First-principles data

When ZnNbF6 (P312) (+0.8% biaxial strain in the (0001) plane) is calculated with PBEsol+DMFT, the maximum PM-phase persistent d-shell moment is 0.931 μB and the highest instantaneous on-site magnetic moment of the d electrons is 1.326 μB.